* Cs3NbO4 in I-43m, cubic: PBEsol theoretical density 4.67 g/cm^3
* Li3MgPtAu3 in R-3m, rhombohedral: r2SCAN theoretical density 11.50 g/cm^3, signed distance to the hull of all other phases (positive above) 68 meV per atom, D(E_F) 0.19 per eV per atom
* Li3TlCl6 in C2: r²SCAN+rVV10 theoretical density 3.43 g/cm^3, signed distance to the hull of all other phases (positive above) 21 meV per atom, crystal binding energy relative to isolated atoms 3.14 eV/atom
* pretulite (ScPO4): r²SCAN+rVV10 theoretical density 3.72 g/cm^3, signed distance to the hull of all other phases (positive above) -175 meV per atom, crystal binding energy relative to isolated atoms 6.42 eV/atom; vs measured: density 3.7 g/cm³ (tetragonal)
* Na2CdSnS4 in I-42m, tetragonal: r2SCAN theoretical density 3.15 g/cm^3, signed distance to the hull of all other phases (positive above) 50 meV per atom, crystal binding energy relative to isolated atoms 3.22 eV/atom
* CuAl2SbSe2 in Cmc21: r2SCAN theoretical density 4.56 g/cm^3, signed distance to the hull of all other phases (positive above) 98 meV per atom, crystal binding energy relative to isolated atoms 3.65 eV/atom
* Zn2Al3Sb3Se2 in Imm2, orthorhombic: r²SCAN+rVV10 theoretical density 4.62 g/cm^3, signed distance to the hull of all other phases (positive above) 22 meV per atom, crystal binding energy relative to isolated atoms 3.29 eV/atom
* Ca5MgP4 in Pnma, orthorhombic: r²SCAN+rVV10 theoretical density 2.39 g/cm^3, signed distance to the hull of all other phases (positive above) 3 meV per atom, crystal binding energy relative to isolated atoms 4.00 eV/atom
* AuTe2Cl in Cmcm, orthorhombic: rev-vdW-DF2 theoretical density 7.41 g/cm^3, signed distance to the hull of all other phases (positive above) 40 meV per atom, D(E_F) 0.04 per eV per atom
* TeO2 in Fdd2, orthorhombic: r²SCAN+rVV10 theoretical density 5.74 g/cm^3, signed distance to the hull of all other phases (positive above) 21 meV per atom, crystal binding energy relative to isolated atoms 3.83 eV/atom; vs measured: TeO2 (P41212): cohesive energy 3.57 eV per atom (heats of formation); TeO2 (paratellurite, P41212): density 6.019 g/cm³ (single crystal)
* RbLaTi2O6 in Amm2, orthorhombic: r2SCAN theoretical density 5.62 g/cm^3, signed distance to the hull of all other phases (positive above) 10 meV per atom, crystal binding energy relative to isolated atoms 6.41 eV/atom
* (NF3)(BrF5) in P2_1/m, monoclinic: r²SCAN+D4 theoretical density 2.70 g/cm^3, signed distance to the hull of all other phases (positive above) 7 meV per atom